{"formula": "Cd2BeMg2Te5 (11-20)", "sg": "R3m, No. 160", "case": "9.0-Å-thick slab", "xc": "DFT (PBE)", "nearest-neighbor distance averaged over all atoms [Å]": 2.683, "height difference between the highest and lowest nuclei in the film [Å]": 7.584, "shortest interatomic distance [Å]": 2.390}
{"formula": "Pd2Si", "sg": "P-62m", "case": "(10-10) surface, 22.4 Å film", "xc": "DFT (PBEsol)", "nearest-neighbor distance averaged over all atoms [Å]": 2.433, "height difference between the highest and lowest nuclei in the film [Å]": 20.87, "shortest interatomic distance [Å]": 2.354}
{"formula": "MgSiO3 (11-20)", "sg": "R3c, No. 161", "case": "4.9-Å-thick slab", "xc": "DFT (PBE)", "nearest-neighbor distance averaged over all atoms [Å]": 1.791, "height difference between the highest and lowest nuclei in the film [Å]": 4.159, "shortest interatomic distance [Å]": 1.661}
{"formula": "ordered Sn0.5Ge0.5Se2", "sg": "P2/m, No. 10", "case": "2D slab, number of layers: 1", "xc": "PBE+D3(BJ)", "nearest-neighbor distance averaged over all atoms [Å]": 2.611, "vertical distance between the top and bottom atoms [Å]": 3.151, "a-axis length [Å]": 3.712, "b [Å]": 6.441}